Formula	Symmetry	Case	Functional	Volume per atom [Å³/atom]
LaCo$_{2}$B$_{2}$	I4/mmm, no. 139	at 3 GPa	SG4	12.5